Simulation summary

H_O in a-InGaO (In:Ga = 1:1), Ga–H–In bridge in charge state +1, Ga–H 1.68 Å, H–In 1.92 Å, min. H···O separation 2.63 Å by DFT-r2SCAN (remark: a learned potential made the glass; this method's wavenumbers just missed their lab check) => highest harmonic wavenumber of H 1716 cm-1, Bader charge of H -0.49 e
wurtzite AlN with Be on 12.5% of the cation sites and Si on 12.5% of the cation sites, stress-free, one quasi-random Al36Be6Si6N48 cell by DFT-PBEsol (remark: the same calculation in HSE06 missed its lab check) => calculated band gap (counting any defect levels) 3.47 eV
YAl₂Ge₂ (#164), r2SCAN-optimized geometry by r2SCAN + Boltzmann transport with a constant mean free path (remark: this method missed its lab check; so anisotropic that a polycrystal's value can lie far from the mean) => ordinary weak-field Hall coefficient at 295 K (negative if electron-like) (field along a) -7.38 ×10⁻¹⁰ m³/C, ordinary weak-field Hall coefficient at 295 K (negative if electron-like) (field along c) -1.33 ×10⁻¹⁰ m³/C, ordinary weak-field Hall coefficient at 295 K (negative if electron-like) (averaged over directions) -5.36 ×10⁻¹⁰ m³/C
oxygen vacancy (V_O) in low-density amorphous InGaZnO₄ (ρ = 5.24 g/cm³), 168-atom model no. 2 by DD-PBE0 + transition-state theory with r2SCAN prefactors (remark: a learned potential made the glass; not checked against measurements) => log10 of the defect's diffusivity in cm²/s (at 100 °C, Fermi level at the conduction band minimum, with trapping at charge 0) -37.4, log10 of the defect's diffusivity in cm²/s (at 200 °C, Fermi level at the conduction band minimum, with trapping at charge 0) -29.7, log10 of the defect's diffusivity in cm²/s (at 300 °C, Fermi level at the conduction band minimum, with trapping at charge 0) -24.7, log10 of the defect's diffusivity in cm²/s (at 400 °C, Fermi level at the conduction band minimum, with trapping at charge 0) -21.2
slab model of the orthorhombic Pca21 HfO₂ (101) surface (free-standing, 8 cation layers), c as the polar axis, unpassivated by r2SCAN+rVV10 (remark: not checked against measurements; it may have no barrier to the lower form; only metastable) => mean bond length in cation layer 1 (counted from the polarization's positive face) 2.061 Å, mean bond length in cation layer 2 (counted from the polarization's positive face) 2.119 Å, mean bond length in cation layer 3 (counted from the polarization's positive face) 2.125 Å, mean bond length in cation layer 4 (counted from the polarization's positive face) 2.119 Å, mean bond length in cation layer 5 (counted from the polarization's positive face) 2.119 Å, mean bond length in cation layer 6 (counted from the polarization's positive face) 2.124 Å
a 5-atom Rh cluster on α-cristobalite SiO2(101) with 2.4 OSiMe3 and 2.4 OH per nm² by r2SCAN+rVV10 (remark: this method missed its lab check; reactions weren't searched for, so a lower one may exist) => energy of a form that breaks surface bonds, relative to the lowest intact form -0.20 eV
hydrogen-terminated silicon (100)-(2×1) with one hydrogen atom at each end of every dimer, band of the Si-H stretch of SiH bonded to three Si (2 modes per cell) at the reacting site before the step Si-H* + HfCp(NMe2)3 → Si-Hf(C5H5)(NMe2)2* + HNMe2, slab model with a cell area of 1.2 nm² by rev-vdW-DF2 (remark: not checked against measurements) => infrared intensity (per cell, field normal to the surface) 35 km/mol
BuOH adsorbed on bare Mo(110), coverage 0.89 per nm², intact by rev-vdW-DF2 => shortest bond from adsorbate O to surface Mo 2.24 Å
clean CoSi₂(111) with the surface stacking sequence Si/Co/Si, surface Co atom (bonded to 7 Si, and to Cl and Mo of the adsorbate; 0.4 Å below the adsorbate-free surface's top heavy atom) beside reacted MoCl5 (split into Cl3Mo (on Co and Si), Cl (on Co and Si) and Cl (on Si)), surface coverage 0.91 nm⁻² by r2SCAN ΔSCF on r2SCAN+rVV10 geometries (remark: its lab check passed, but had no case like this; other products may be lower) => core-level Co 2p3/2 binding-energy shift (relative to the substrate's own line) -0.14 eV, initial-state part of the Co 2p3/2 shift (relative to the substrate's own line) 0.12 eV, final-state (screening) part of the Co 2p3/2 shift (relative to the substrate's own line) -0.26 eV
PtSi (Pnma), jump of one host Si atom into a neighboring Si vacancy, 3.56 Å jump with fractional vector 0.14, -0.5, -0.5 by LAK + a wind-force scattering model (remark: the same calculation in r2SCAN missed its lab check; the crystal distorts easily, so it may depend on the cell; its sign is often wrong in transition metals) => electron-wind coefficient K, the wind's effective charge times the resistivity (negative if pushed along the electron flow) (current along the jump) -70 μΩ cm
clean (110) surface of tungsten, dicarbonyl(methylcyclopentadienyl)(nitrosyl)molybdenum adsorbed, 1.13 nm² periodic slab model by rev-vdW-DF2//r2SCAN+rVV10 (remark: this method missed its lab check on desorption; the adsorbed molecule has a nearly broken bond) => molecular adsorption energy (negative if bound) -6.22 eV
polar orthorhombic ZrO₂ (space group 29) with cation-site Ba at 3.12% and compensating O vacancies on 1.56% of the O sublattice, (001) growth plane, +3% biaxial strain, disorder represented by a single quasi-random Zr₃₁BaO₆₃ supercell by DFT (LDA) (remark: not checked against measurements) => lattice constant a 5.389 Å, lattice constant b 5.168 Å, lattice constant c 4.963 Å